Within rev-vdW-DF2, Zr3Sb (space group Pm-3m, #221) is found to have a density of states within about 0.2 eV of the Fermi level of 1.389 states/eV per atom and a mean Fermi velocity of 3.194 10⁵ m/s.
Within r2SCAN+SOC, Nb2BSb (space group P63/mmc) is found to have a density of states within about 0.2 eV of the Fermi level of 0.332 states/eV per atom.
Within DFT-LDA, Mo4GaC2As (space group P-6m2, #187) (same cell size and shape as V4GaC2As) is found to have a density of states within about 0.2 eV of the Fermi level of 0.537 states/eV per atom.
Within DFT (PBEsol), TaRuAl (space group Cmcm, #63) is found to have a density of states within about 0.2 eV of the Fermi level of 0.415 states/eV per atom, a shear modulus (Hill average) of 93.53 GPa, a Young's modulus (Hill average) of 245.3 GPa, a Drude plasma energy (mean over directions) of 3.754 eV, a resistivity times mean free path, ρλ (mean over directions) of 17.00 10⁻¹⁶ Ω m² and a Poisson's ratio (Hill average) of 0.311.
Within vdW-DF3-opt1, NbAgGa2 (space group P4/mmm, #123) is found to have a density of states within about 0.2 eV of the Fermi level of 0.302 states/eV per atom.
TiMo2Pt (space group P42/mmc) was studied in r2SCAN meta-GGA, where its density of states within about 0.2 eV of the Fermi level equals 1.176 states/eV per atom.
ordered Ge0.5Sn0.5S1.5Te0.5 (space group P3m1, #156) (-1% (0001) biaxial strain) was studied in rVV10, where its density of states within about 0.2 eV of the Fermi level equals 0.542 states/eV per atom, its energy relative to the unstrained cell equals 0.906 meV/atom and its mean in-plane stress, positive in tension equals -0.499 GPa.
Within vdW-DF3-opt1, ε1-Cu3Ge (-1.5% axial strain in the [001] direction) is found to have a density of states within about 0.2 eV of the Fermi level of 0.267 states/eV per atom, an energy relative to the unstrained cell of 1.005 meV/atom and a uniaxial stress, positive in tension of -1.530 GPa.
Within HSE06 hybrid DFT, ordered TaW0.5Mo0.5C2 (space group Pmm2, #25) (same cell size and shape as Ta2WMoN4) is found to have a density of states within about 0.2 eV of the Fermi level of 0.385 states/eV per atom.
NiRhF6 (space group R-3) (-2.4% biaxial strain in the (0001) plane) was studied in DFT-LDA, where its density of states within about 0.2 eV of the Fermi level equals 0.890 states/eV per atom, its spin polarisation near the Fermi level equals -28.91 % and its largest spin moment on one atom equals 1.614 μB.
Within DFT (PBEsol), PtB (space group P6_3/mmc, #194) is found to have a density of states within about 0.2 eV of the Fermi level of 0.532 states/eV per atom and a mean Fermi velocity of 5.211 10⁵ m/s.
Within DFT (PBEsol), La3In2 (space group I4/mmm, #139) is found to have a density of states within about 0.2 eV of the Fermi level of 1.240 states/eV per atom, an elastic constant C11 of 39.36 GPa, an elastic constant C12 of 51.73 GPa, an elastic constant C13 of 36.34 GPa, an elastic constant C33 of 37.51 GPa and an elastic constant C44 of 17.05 GPa.
Within mBEEF, GeAs2STe3 (space group R3m, #160) (same cell size and shape as GeSb2STe3) is found to have a density of states within about 0.2 eV of the Fermi level of 0.051 states/eV per atom.
Within rVV10, CaLaSe2 (space group R-3m, #166) is found to have a density of states within about 0.2 eV of the Fermi level of 0.467 states/eV per atom and a mean Fermi velocity of 4.912 10⁵ m/s.
CrB-type YSi (space group Cmcm, #63) was studied in DFT-LDA, where its density of states within about 0.2 eV of the Fermi level equals 0.535 states/eV per atom and its mean Fermi velocity equals 4.262 10⁵ m/s.
CoPt3 (space group I4/mmm, #139) was studied in WC, where its density of states within about 0.2 eV of the Fermi level equals 1.317 states/eV per atom, its mean Fermi velocity equals 3.093 10⁵ m/s, its spin polarisation near the Fermi level equals -21.02 % and its largest spin moment on one atom equals 1.947 μB. In experiments on CoPt3 (L1_2 ordered, Pm-3m), the ordered moment is 1.64 μB (for Co, bulk, chemically ordered, polarized neutron scattering).
Within r2SCAN+SOC, Cr3MnAl2 (space group P4mm, #99) is found to have a density of states within about 0.2 eV of the Fermi level of 0.625 states/eV per atom.
Within r2SCAN meta-GGA, La2InCd (space group P4/mmm, #123) is found to have a density of states within about 0.2 eV of the Fermi level of 0.999 states/eV per atom and a mean Fermi velocity of 2.574 10⁵ m/s.
γ'-MoC (space group P6_3/mmc, #194) (at 8 GPa) was studied in HSE06 hybrid DFT, where its density of states within about 0.2 eV of the Fermi level equals 0.267 states/eV per atom.
V2AlC MAX phase (-0.5% (10-10) biaxial strain) was studied in DFT-LDA, where its density of states within about 0.2 eV of the Fermi level equals 0.559 states/eV per atom.
ordered BaZn2Al0.5Ga0.5Ge (space group Amm2, #38) (same cell size and shape as Ba2Zn4AlGaSn2) was studied in r2SCAN+rVV10, where its density of states within about 0.2 eV of the Fermi level equals 0.355 states/eV per atom.
YAu3P (space group P4mm) was studied in DFT (PBEsol), where its density of states within about 0.2 eV of the Fermi level equals 0.348 states/eV per atom, its shear modulus (Hill average) equals 24.93 GPa, its Young's modulus (Hill average) equals 70.26 GPa, its elastic constant C11 equals 170.8 GPa, its elastic constant C12 equals 101.5 GPa and its elastic constant C13 equals 118.0 GPa.
BaRhInSn (space group R3m) was studied in TM, where its density of states within about 0.2 eV of the Fermi level equals 0.698 states/eV per atom and its mean Fermi velocity equals 4.247 10⁵ m/s.
FePt2Ni (space group P4/mmm) (-1.5% uniaxial strain along [001]) was studied in r2SCAN meta-GGA, where its density of states within about 0.2 eV of the Fermi level equals 0.574 states/eV per atom, its mean Fermi velocity equals 4.357 10⁵ m/s, its spin polarisation near the Fermi level equals -55.05 %, its largest spin moment on one atom equals 3.492 μB, its energy relative to the unstrained cell equals 1.677 meV/atom and its uniaxial stress, positive in tension equals -2.767 GPa.
Within WC, YPdP (space group P63/mmc) (+1% biaxial strain in the (0001) plane) is found to have a density of states within about 0.2 eV of the Fermi level of 0.361 states/eV per atom.
AuSiP2 (space group P-4m2, #115) was studied in DFT (PBEsol), where its density of states within about 0.2 eV of the Fermi level equals 0.385 states/eV per atom, its mean Fermi velocity equals 4.416 10⁵ m/s, its shear modulus (Hill average) equals 35.78 GPa, its Young's modulus (Hill average) equals 96.22 GPa, its elastic constant C11 equals 139.1 GPa and its elastic constant C12 equals 66.97 GPa.
Al3PTe2 (space group I4/mmm, #139) was studied in r2SCAN meta-GGA (remark: doubtful: this method may have relaxed the cell to another structure than the given one), where its density of states within about 0.2 eV of the Fermi level equals 0.208 states/eV per atom.
RhZn2Ga (space group P4/mmm) (on the lattice of RhCu2Ga) was studied in SCAN, where its density of states within about 0.2 eV of the Fermi level equals 0.339 states/eV per atom and its mean Fermi velocity equals 8.571 10⁵ m/s.
Within DFT-LDA, SnGeSi (space group Imm2, #44) is found to have a density of states within about 0.2 eV of the Fermi level of 0.466 states/eV per atom and a mean Fermi velocity of 10.23 10⁵ m/s.
Within HSE12s, TiNbCu3Al (space group Amm2, #38) is found to have a density of states within about 0.2 eV of the Fermi level of 0.431 states/eV per atom.
Within TM, 1T-VTe2 (strained +2.25% in shear between [1-100] and [11-20]) is found to have a density of states within about 0.2 eV of the Fermi level of 0.603 states/eV per atom, a mean Fermi velocity of 2.621 10⁵ m/s, a spin polarisation near the Fermi level of 65.96 % and a largest spin moment on one atom of 1.361 μB.
Au2AgSn3In2 (space group C222, #21) (same cell size and shape as Au2Ni3AgIn2) was studied in vdW-DF2, where its density of states within about 0.2 eV of the Fermi level equals 0.386 states/eV per atom.